Simulation summary

Fm-3m CeO2(111) on Fm-3m LiF(100) / r2SCAN+rVV10 with HSE06 band edges / valence offset (film less substrate) 2.60 eV / conduction offset (film less substrate) -5.77 eV